Simulation summary

Formula & System & Method & Remark & net Mo loading per cycle at T = 100 °C [atoms/nm²] & net Mo loading per cycle at T = 200 °C [atoms/nm²] \\
\hline
thermal ALD of Mo on Mo(110) from MoO2(acac)2, then chd & doses: 10 Pa for 2 s then 100 Pa for 10 s, with 5 s purges, acac: acetylacetonate, chd: 1,3-cyclohexadiene & a mean-field microkinetic model on RPBE//rev-vdW-DF2 (worse than guessing on published processes) & this model missed its lab check; the model has no sink for the precursor's carbon, so any that stays limits growth; no growth of Mo, with solid C favoured; that may be false, as this functional puts deposition too far uphill & 0.00 & 0.00 \\